DFT results

With optB88-vdW//rev-vdW-DF2, we obtain for Ta(CH3O)3(NH)* + CH3OH* formation from Ta(CH3OH)(CH3O)3(NH)* on the (10-11) plane of ε-TaN with a terminating N layer (remark: this method puts whole depositions too far uphill) a ΔrE for separately adsorbed species of -0.95 eV.
With TASK, we obtain for the C_O-H complex near the amorphous Al2O3/bixbyite In2O3(001) interface (within non-crystalline Al2O3, 0.4 Å from interface no. 1) (remark: one site in one model; a metastable level in HSE06; includes a wider rearrangement of the stack; the same calculation in HSE06 missed its lab check) a +3/+2 transition level above the VBM of bixbyite In2O3 of 1.91 eV and a +2/+1 transition level above the VBM of bixbyite In2O3 of 2.20 eV.
With LAK with a full core hole on r2SCAN geometries, we obtain for an O atom (neighbours Ga at 1.89 Å (which has 4 O), Ga at 1.90 Å (5 O), In at 2.33 Å (6 O), In at 2.48 Å (6 O)) in amorphous In-Ga-Zn-O (In:Ga:Zn = 2:1:2) (pristine, quenched model 7, 1 eV broadening, energies calibrated against the measured ZnO peak) (remark: such values missed their lab check; a learned potential made the glass) a X-ray absorption onset E_onset at the O K edge (0.25 Mb criterion) of 532.54 eV, a normalized first moment of the O K-edge XAS spectrum over 528–548 eV of 538.31 eV, a X-ray absorption peak energy Ep (O K edge, 1st of 3 peaks) of 534.4 eV, an O K-edge absorption peak energy (2nd of 3 peaks) of 537.8 eV and an O K-edge photoabsorption peak location (no. 3 of 3) of 541.0 eV.
With HSE06 (partly with r2SCAN force constants) + T-matrix and Boltzmann transport, we obtain for interstitial Fe in α-Al2O3 (space group R-3c) (neutral, 2 unpaired electrons, 1e20 defects/cm³) (remark: the same calculation in r2SCAN missed its lab check; leaves out scattering by the defect's spin or reorientation) an avg. phonon-defect relaxation rate 1/τ_def (f = 2 THz) of 4.6 ns⁻¹, an avg. phonon-defect relaxation rate 1/τ_def (f = 3 THz) of 170 ns⁻¹, an avg. phonon-defect relaxation rate 1/τ_def (f = 4 THz) of 300 ns⁻¹, an avg. phonon-defect relaxation rate 1/τ_def (f = 6 THz) of 190 ns⁻¹, an avg. phonon-defect relaxation rate 1/τ_def (f = 8 THz) of 160 ns⁻¹ and an avg. phonon-defect relaxation rate 1/τ_def (f = 12 THz) of 150 ns⁻¹.
With PBEsol on rescaled r2SCAN geometries, we obtain for interstitial H in Ta5N6 (space group P63/mcm) (at 1 bar H2, assuming no compound formation) (remark: not checked against measurements; the real crystal is probably full of vacancies, unlike this ideal one) a base-10 logarithm of the solid solubility of hydrogen at 100 °C in atoms per matrix atom of -15.0, a base-10 logarithm of the solid solubility of hydrogen at 400 °C in atoms per matrix atom of -10.0 and a base-10 logarithm of the solid solubility of hydrogen at 800 °C in atoms per matrix atom of -7.8.
Calculations on an ordered monolayer of the carboxylic acid C7HF5O2 (R-COOH → RCOO* + ½ H2, R = pentafluorophenyl) on bare Ag(111) (3.97 molecules per nm², 2 per cell) with BEEF-vdW on rev-vdW-DF2 geometries (remark: this kind of calculation missed its lab check; such changes were mostly too negative) yield a coating-induced work function change of 1.29 eV.
With HSE06 on r2SCAN+rVV10 geometries, we obtain for Ca-Sn codoped zincblende AlN with 8.33% and 8.33% of the cations replaced, respectively (fully relaxed, single Al40Ca4Sn4N48 SQS) (remark: this method missed its lab check) a calculated band-gap energy (counting any defect levels) of 3.11 eV.
With r2SCAN+rVV10, we obtain for the reaction Si-CH3 + CH3OH → Si-OCH3 + CH4 of one molecule with one Si-CH3 bond in hydrogenated amorphous silicon carbide (a-SiC:H, 42 at.% H, Si40C44H60 cell) (one representative 1.88 Å Si–C bond, attacked Si bonded to 4 C, leaving C bonded to 3 H and 1 Si at 106°, 108° and 120° to the bond, before the molecule arrives) (remark: the glass is a bond-switching model) a net Bader charge of the silicon atom under attack of 2.78 e and a net atomic charge of the leaving C from Bader analysis of -0.73 e.
With HSE06 hybrid DFT, we obtain for a substitutional Au atom next to interstitial C in Si (spin magnetic moments of 0 and 1 μB in charge states -1 and -2, respectively) (remark: the same atoms are lower as another defect; the spin is unsure; may be a broken-symmetry spin state; such values missed their lab check) a luminescence band width at 0 K for capture of a hole by the defect with charge -2 of 0.11 eV.
Calculations on an α-In2Se3-type monolayer of In2Se2Te (Se-In-Te-In-Se from the bottom) (relaxed from a polar start, fourfold metal below and sixfold above) with r2SCAN+rVV10 (remark: not checked against measurements; another form is lower than the polar one) yield a thickness measured from the bottom atomic plane to the top atomic plane of 7.08 Å, a z of the middle anion minus the mean metal z of 0.417 Å, an OOP 2D polarization (positive when pointing up) of -10.20 pC/m and an electrostatic potential difference (top vacuum minus bottom vacuum) of -1.152 V.
With PBEsol ΔSCF on r2SCAN+rVV10 geometries, we obtain for a C atom (bonded to 2 H, C and Al; C-C 1.54 Å, C-Al 1.98 Å) of intact adsorbed AlEt3 on hydroxylated monoclinic ZrO2(-111), with 4.5 bridging OH per nm² (coverage 0.75 per nm²) (remark: not checked against measurements; a bond of the surface opens) a C 1s core-level shift vs. C bonded to 2 H, C and Al in gas-phase Al(C2H5)3 of -1.73 eV.
With r2SCAN meta-GGA, we obtain for B_Ga substitutional defect at a 90° Shockley partial with Sb core in GaSb (space group F-43m) (Burgers vector 1/6⟨112⟩, line along ⟨110⟩, glide plane (111), core structure: glide set, with the double-period reconstruction, one defect per 17.3 Å of line) a nearest-neighbor distance of B in bulk, q = 0 of 2.37 Å, a q_Löwdin(B), bulk, defect charge 0 of -0.61 e and a relaxation volume in the bulk, charge state 0 of -25.3 Å³.
Calculations on Si incorporated on the Hf sublattice next to W incorporated on the Hf sublattice in m-HfO2 (charge 0, spin 1, about C1 symmetry, nucleus: O with 1 Si at 1.70 Å, 1 W at 2.36 Å and 2 Hf at 2.42 to 2.77 Å, 2.36 Å from the atom with the most spin) with PBEsol on HSE06 geometries yield an isotropic hyperfine interaction with the oxygen-17 nucleus of -17.2 MHz, an anisotropic ¹⁷O hyperfine coupling constant b (A∥ = a + 2b) of -1.74 MHz, a ¹⁷O quadrupole coupling constant of -5.24 MHz and a spin density integrated over the atom's Voronoi cell of 0.050 electrons.
With r2SCAN meta-GGA, we obtain for an O atom (bonded to 1 Ga and 3 Zn; 3.69 Å from the defect) at an O vacancy holding one H (charge +1; as H on metal; the missing O was bonded to 1 Ga and 2 Zn; nearest metals Ga at 1.7 Å, Zn at 1.9 Å, Zn at 3.3 Å, Zn at 3.3 Å and Ga at 3.3 Å) in gallium zinc oxide (amorphous, 1 Ga per 2 Zn) (remark: such values missed their lab check; a learned potential made the glass) a ¹⁷O quadrupolar coupling constant C_Q of 2.25 MHz and a ηQ of 0.81.
Calculations on a Ga atom (bonded to 4 O; to 5 O without the defect; 3.09 Å from the defect) at interstitial H (charge -1; as a hydroxyl; nearest metals In at 2.5 Å, In at 2.6 Å, In at 2.7 Å, In at 2.7 Å and In at 3.0 Å) in amorphous In-Ga-Zn-O (In:Ga:Zn = 10:1:1) with HSE06 on r2SCAN geometries (remark: such values missed their lab check; a learned potential made the glass; it may ionize in a larger cell; metals trap two of the electrons, and in HSE06 such forms are almost never as stable as charge +1; includes a lasting rearrangement of the glass) yield a quadrupole interaction constant C_Q of the ⁷¹Ga nucleus of 13.8 MHz.
Calculations on the reaction CF3C(O)O* → CF2C(O)O* + F* on Ir(111) precovered with 5.8 O per nm² (1.03 nm² cell) with optB88-vdW//rev-vdW-DF2 (remark: the same calculation in rev-vdW-DF2 missed its lab check on clean surfaces' barriers) yield an activation energy from the adsorbed reactant of 2.11 eV, a reverse activation energy relative to the separately adsorbed products of 1.47 eV and a TS energy shift, covered minus clean surface, gas-referenced of 0.76 eV.
Calculations on the recoil ejection of SO2 from the surface of monolayer of MoS2, then modified (S replaced by 2 O: 2.9 per nm²) (kick along the outward normal to the group SO2 as a whole with ligands that it shared with its neighbours, which has 1 S-O and 1 O-Mo bonds to the surface and whose S lies 0.87 Å below the highest atom, 1.40 nm² cell at 0 K) with r2SCAN meta-GGA yield a mean partial charge from Bader analysis on the oxygen attached to it before momentum transfer of -1.08 e.
Calculations on H interstitial in amorphous In-Ga-Zn-O (In:Ga:Zn = 3:1:2) (mean over samples) with DD-PBE0 + transition-state theory with r2SCAN prefactors (remark: a learned potential made the glass; the activation energy is too high, to judge by measurements) yield a defect diffusivity at 100 °C in charge state +1, as log10(D in cm²/s) of -17.6.
Calculations on CH3CHOH on C2H5-precovered Ru(0001) (4.9 C2H5/nm²) (periodic surface cell of 1.02 square nanometres) with rev-vdW-DF2 (remark: this method missed its lab check on clean surfaces; the layer has a lower arrangement that the search missed; the search may have missed a lower arrangement of the layer) yield a formation energy w.r.t. CH4(g) + H2O(g) + H2(g) of 1.82 eV and a change in adsorption energy relative to the clean surface (positive = weaker binding) of 0.59 eV.
Calculations on the reaction N-SiHCl2* + NH2 → N-SiCl2(NH2)* + H (ligand's substitution by a radical; following N-H* + SiHCl3 → N-SiHCl2* + HCl; the grafted Si is bonded to one NH of the surface) on β-Si3N4(0001) with mixed NH2 (6.0 per nm²) and NH (6.0 per nm²) termination (1.50 nm² simulation cell) with r2SCAN+rVV10 (remark: not checked against measurements) yield an overall reaction energy, from separated reactants to separated products of -0.78 eV.
With rev-vdW-DF2, we obtain for a parallel bilayer of GaSe-type AlSe on ZrS2 sliding from AbC AbbA to AbC BccB stacking (sites labeled bottom to top, uppercase for anions and lowercase for cations, strained to the same lattice parameter) (remark: not checked against measurements; sensitive to the choice of valence shells) an interlayer binding energy (in AbC AbbA stacking) of 18.14 meV/Å², a sliding barrier per unit cell out of AbC AbbA stacking of 22.73 meV per unit cell, a ΔE_slide/A out of AbC AbbA stacking of 1.910 meV Å⁻², a sliding barrier out of AbC BccB stacking of 6.06 meV per unit cell and a peak interlayer shear stress (out of AbC AbbA stacking) of 387 MPa.
Calculations on a Zn atom (neighbours O at 1.89, 1.95 and 1.95 Å; H at 1.61 Å; nearest metal In at 2.88 Å; 1.61 Å from the defect) at an O vacancy holding one H (charge -1; as H on metal; the missing O was bonded to 1 In, 1 Ga and 2 Zn; nearest metals In at 1.6 Å, Ga at 1.6 Å, Zn at 2.5 Å, Ga at 2.9 Å and Zn at 2.9 Å) in amorphous In-Ga-Zn-O (In:Ga:Zn = 1:1:2) with LAK ΔSCF on r2SCAN geometries (remark: not checked against measurements; a learned potential made the glass; metals trap two of the electrons, and in HSE06 such forms are almost never as stable as charge +1; without the cell's charged background, about 0.2 eV higher per unit of positive charge) yield a ΔEB(Zn 2p) with respect to the pristine-film Zn average of -0.61 eV.
With r2SCAN ΔSCF on HSE06 geometries, we obtain for a Ge atom (bonded to 2 Si at 2.45 to 2.46 Å and 1 Ge at 2.53 Å; 0.0 Å from the defect's centre; 0.7 Å into the Si0.5Ge0.5 from the interface) at a Ge dangling bond (backed by two Si and one Ge) (charge -1; 0.7 Å into the Si0.5Ge0.5 from the interface) in a stack of SiO2 on fully relaxed (001) Si0.5Ge0.5 (remark: atoms' shifts narrowly missed their lab check; one small model of the interface; the alloy is an ordered stand-in) a Ge 2p BE shift vs. the same atom without the defect of -1.45 eV.
Calculations on the second saddle point for aqueous scission of the Si-N bond in Si(OH)3-NHSi(NH2)3 by the F⁻ anion (silicon nitride cluster model) (3 further explicit waters, etchant at 1 mol/L, associative path; at this point: 2 H transfers) with ωB97M-V/SMD//B3LYP-D4 yield a Si-N Wiberg bond order (bond to the leaving group) of 0.51, an IAO net charge q(Si) of the central atom of 1.87 e and an IAO charge on the leaving N of -1.07 e.
Calculations on a freestanding 1.17-nm-diameter nanowire oriented along the [100] direction of OsAl (space group Pm-3m) (periodic Al12Os12 cell of 24 atoms, current parallel to the wire, at 300 K) with r2SCAN meta-GGA (remark: not checked against measurements; magnetic here, unlike the bulk, perhaps spuriously; functionals differ widely on its moments) yield a ballistic conductance for a Fermi level shift of -0.2 eV of 13.5 G₀, a ballistic conductance for a Fermi level shift of -0.1 eV of 12.0 G₀, a ballistic conductance for a Fermi level shift of +0.1 eV of 12.0 G₀ and a ballistic conductance for a Fermi level shift of +0.2 eV of 11.4 G₀.
With HSE06 ΔSCF on r2SCAN+rVV10 geometries, we obtain for an Al atom (bonded to 3 C, and to O of the surface) of intact adsorbed Al(iPr)3 on α-cristobalite SiO2(101) surface with 4.9 single silanol groups per nm² (at a coverage of 0.61/nm²) (remark: not checked against measurements) a core-level Al 2p3/2 binding-energy shift (relative to Al bonded to 3 C in gaseous Al(iPr)3) of -1.35 eV.
Calculations on the reaction O-H* + O-ZnCl* → (O)2Zn* + HCl (later ligand exchange; following O-H* + ZnCl2 → O-ZnCl* + HCl; the grafted Zn is bonded to one O and one OH of the surface) on hydroxylated wurtzite ZnO(0001) bearing 5.6 bridging OH groups per nm² (computational cell spanning 1.08 nm^2) with r2SCAN+rVV10 (remark: the polar slab has an unscreened field; the saddle may be that of another motion) yield a zero-point-energy contribution to the activation barrier of -0.11 eV.
With r2SCAN meta-GGA, we obtain for an O atom (bonded to 4 Zn; 2.52 Å from the defect) at an O vacancy (charge +2; the missing O was bonded to 1 Ga and 2 Zn; nearest metals Zn at 1.8 Å, Zn at 1.8 Å, Ga at 2.9 Å, Zn at 3.1 Å and Zn at 3.5 Å) in amorphous Ga-Zn oxide (Ga:Zn = 1:5) (remark: such values missed their lab check; a learned potential made the glass) a ¹⁷O quadrupolar coupling constant C_Q of 4.10 MHz and a ηQ of 0.52.
Calculations on the reaction Si2Cl6* → 2 SiCl3* on Si-terminated IrSi(011) (axes b < a < c) precovered with 5.1 F per nm² (1.57 nm² cell) with optB88-vdW//rev-vdW-DF2 (remark: the same calculation in rev-vdW-DF2 missed its lab check on clean surfaces' barriers; only an estimate, as no saddle converged; the clean surface's value is doubtful) yield a TS energy shift, covered minus clean surface, gas-referenced of 1.57 eV.
Calculations on the gas-phase dissociative electron attachment e⁻ + InCl2(iPr-amd) → InCl2 + iPr-amd⁻ (iPr-amd: N,N'-diisopropylacetamidinato) with ωB97M-V//ωB97X-D3(BJ) (remark: not checked against measurements) yield a thermodynamic threshold energy at 0 K of 1.80 eV.
Calculations on I-precovered Mo(110) (3.4 I per nm²) with adsorbed Mo(PF3)5 (periodic surface cell of 1.75 square nanometres) with rev-vdW-DF2 (remark: this method missed its lab check on clean surfaces; an adsorbed state may be short-lived) yield a formation energy ΔEf with respect to solid molybdenum and gaseous HF, PH3 and H2 of -11.10 eV.
With r2SCAN with HSE06 band edges + a polaron self-interaction correction, we obtain for In on La's site in cubic La2O3 (space group Ia-3) (on the 8a site with 6 O neighbours at a mean 2.45 Å, in the growth that favours it most, with chemical potentials relative to the elements of -3.15 eV for In and -7.53 eV for La) (remark: not checked against measurements) a ΔEf(q = +1) with the Fermi energy at the VBM of 0.30 eV.